Computed values

rhombohedral Sn2Pd3Sc2 in R3m
functional: DFT-HSE06
volume: 19.2 Å³/atom

ScPdNiIn in F-43m
functional: DFT-PBEsol
volume: 16.0 Å³/atom